{"formula": "La in place of Hf paired with a vacancy of O at the 180° domain wall on (100) in polar orthorhombic (Pca21) Hf0.5Zr0.5O2", "case": "with the tetragonal pattern kept and the polar layers in register, cations ordered in planes that alternate along c, charge +1, defect at (0, 0, 0) and (0.25, -0.25, 0.25) of the non-polar parent's cell, 3-fold O site, one defect per 51 Å² of wall, wall moving with oxygen staying in its cation tetrahedron", "xc": "HSE06 on r2SCAN+rVV10 geometries", "remark": "not checked against measurements; depends on the cell's width", "Eb of the pristine domain wall (same wall area) [eV]": 0.297}
{"formula": "Sc in place of Al paired with O in place of N at the 180° domain wall on (21-30) in wurtzite AlN", "case": "an IDB* with a kink every 2½ cells, whose step moves those kinks, charge +1, defect at (0.333, 0.667, 0) and (-0.333, 0.333, 0) of the non-polar parent's cell, one defect per 82 Å² of wall", "xc": "r2SCAN+rVV10", "remark": "not checked against measurements", "Eb of the pristine domain wall (same wall area) [eV]": 1.025}